diamond cubic Si (Fd-3m), In on Si's site next to a vacancy of Si, charge 0, spin 1/2, about C2h symmetry, nucleus: Si with 4 Si at 2.35 to 2.36 Å, 3.91 Å from the atom with the most spin, mean of 4 alike by HSE06 (remark: sensitive to the k-mesh; the isotropic part lacks core polarization) => isotropic ²⁹Si hyperfine coupling a -9.84 MHz, axial ²⁹Si hyperfine coupling b (A∥ = a + 2b) -2.77 MHz